Computed values

H loss from adsorbed (CH<sub>3</sub>)<sub>3</sub>CNH<sub>2</sub> to give CH<sub>3</sub>C(CH<sub>2</sub>)(CH<sub>3</sub>)NH<sub>2</sub>* and H* on Rh(111) after preadsorption of 1.9 C5H5 per nm², surface cell area 1.57 nm² by optB88-vdW//rev-vdW-DF2 (remark: the same calculation in rev-vdW-DF2 missed its lab check on clean surfaces' barriers) → activation barrier from the adsorbed reactant 0.90 eV
tetragonal lead(II) titanate [P4mm], Re incorporated on the Ti sublattice (Re<sub>Ti</sub>) by HSE06 → emission width at 300 K (hole capture at charge +1) 0.68 eV
MgO [Fm-3m], Cu on Mg's site, charge 0, spin 1/2, about D4h symmetry, nucleus: Mg with 6 O at 2.06 to 2.11 Å, 4.22 Å from the atom with the most spin, mean of 4 alike by DD-PBE0 on HSE06 geometries → quadrupole coupling eQVzz/h of ²⁵Mg -1.87 MHz, net spin on the atom (in its Voronoi cell) 0.001 electrons
clean (110) surface of tantalum, surface Ta atom (bonded to H and 10 Ta, and to Si of the adsorbate; 0.1 Å above the adsorbate-free surface's top heavy atom; Ta-Ta 2.85 to 3.37 Å, Ta-adsorbate Si 2.93 Å; one of 2 alike) beside reacted Si2H6 (split into H2Si2 (on Ta) and 4 × H (on Ta)), θ = 0.81 nm⁻² by r2SCAN on r2SCAN+rVV10 geometries (remark: other products may be lower) → Bader charge of Ta (ground state) 0.22 e, Bader charge of Ta (with the core hole, counting its charge) -0.49 e, range of the initial-state Ta 4f7/2 shifts over the like atoms (highest less lowest) 0.11 eV